Simulation summary

Compound & Symmetry & Method & Result \\
\hline
GaN & P42/mnm & r²SCAN & largest eigenvalue of κ$_{lat}$ (r2SCAN, phonon BTE, T = 300 K) 182.74 W/(m K) \\
ordered GeTe$_{0.75}$Se$_{0.25}$ & #6 & HSE06 & calculated E$_{g}$^dir 0.96 eV \\